Simulation summary

Crystal; Space group; System; Method; Remark; Result
cubic Pd-In compound Pd3In; Pm-3m, No. 221; -; SCAN; -; "electronic DOS in a window of about ±0.2 eV centered on the Fermi energy 0.766 states/eV per atom; average band velocity magnitude at EF 3.731 10⁵ m/s"
rhombohedral Sn2Ge3Si3; R3m, No. 160; -; HSE06; -; heat of formation 0.11 eV per atom
trigonal Mg3ZnSi2O8; P-3m1, No. 164; -; HSE06+BSE; -; "electron–hole binding energy of the lowest direct excitonic state 0.805 eV; index of refraction at 589 nm (excitons included) 1.712"
tetragonal K2CdGeO4; I-4, No. 82; -; GGA-PBEsol; -; "polycrystalline shear modulus in the Voigt-Reuss-Hill approximation 15.06 GPa; Young's modulus (Voigt–Reuss–Hill average) 41.08 GPa; second-order elastic constant C11 113.2 GPa; second-order elastic constant C12 33.38 GPa; second-order elastic constant C13 46.77 GPa"
ZrW2S2Se4; P-3m1; -; LDA; -; heat of formation -0.72 eV per atom
trigonal Nb6CN2; P312, No. 149; -; GGA-PBEsol; -; "electronic DOS in a window of about ±0.2 eV centered on the Fermi energy 0.337 states/eV per atom; polycrystalline shear modulus in the Voigt-Reuss-Hill approximation 142.5 GPa; Young's modulus (Voigt–Reuss–Hill average) 363.9 GPa; second-order elastic constant C11 461.1 GPa; second-order elastic constant C12 167.9 GPa; second-order elastic constant C13 180.5 GPa"
tetragonal Cs2AlF5 (cesium aluminum fluoride); P4/mmm, No. 123; -; GGA-PBEsol; -; "second-order elastic constant C13 18.29 GPa; second-order elastic constant C33 78.71 GPa; second-order elastic constant C44 16.13 GPa; VRH Poisson's ratio 0.261; longitudinal wave speed cL in a polycrystal 3.500 km s⁻¹; S-wave velocity of the polycrystalline material 1.990 km s⁻¹"
monoclinic Ca-Au-Ga compound Ca2AuGa3; Cm, No. 8; -2.4% strain applied along the [001] axis; GGA-PBEsol; -; theoretical energy band gap 0.00 eV
orthorhombic Zn4SSe3; Pmmm, No. 47; -; HSE06; -; theoretical energy band gap 0.00 eV
rhombohedral HgPb4S5 (mercury lead sulfide); R-3m, No. 166; -; HSE06; -; heat of formation -0.45 eV per atom
cubic Ba2LuTaO6 (barium lutetium tantalum oxide); Fm-3m, No. 225; -; r2SCAN+rVV10; -; cell volume per atom 14.6 Å3/atom
orthorhombic BaZnOS; Cmcm, No. 63; -; GGA-PBEsol; without LO-TO splitting; highest Γ-point phonon frequency 600 1/cm